First-principles data

Task: estimate the LAK on r2SCAN geometries result for an H atom (neighbours Zn at 1.69 Å (which has 4 O), In at 2.18 Å (5 O); nearest O at 2.27 and 2.44 Å) with the most spin in its sphere at interstitial H (charge 0; as H on metal; nearest metals Zn at 1.7 Å, In at 2.2 Å, Zn at 2.5 Å, Ga at 2.8 Å and In at 3.1 Å) in low-density non-crystalline InGaZnO₄ (mass density 5.24 g/cm³) (remark: a learned potential made the glass; the structure isn't a minimum in HSE06; this form is never the stable one in HSE06).
Answer: integrated s spin density within the atom's PAW sphere 0.180 electrons